Computed values

When a 6-atom Cu cluster on Si(100)-(2×1), with one Cl on each dimer atom (lowest form found, unreacted with the surface) is calculated with PBEsol (remark: the same calculation in r2SCAN+rVV10 missed its lab check; an atom lies within the surface; includes the cost of raising sunken adatoms to the surface; a larger cell may hold a lower, longer shape; rests on an intact structure that is metastable against reacting with the surface), the energy gain per atom on clustering of isolated adatoms (positive if clustering is favourable) is 0.38 eV and the adatom detachment energy (one atom, final state an isolated adatom) is 0.44 eV.